DFT results

When the complex formed by a substitutional Na impurity at the Mg site and a substitutional Na impurity at the Mg site in B1 MgO (charge 0, spin 1, about D2h symmetry, nucleus: Mg with 6 O at 2.07 to 2.19 Å, 2.19 Å from the atom with the most spin, mean of 4 alike) is calculated with DD-PBE0 on HSE06 geometries (remark: HSE06, which gave the structure, may spread the hole too far), the e²qQ/h for ²⁵Mg is 4.51 MHz and the ∫(ρ↑ − ρ↓) dV over the atom's Voronoi cell is -0.005 electrons.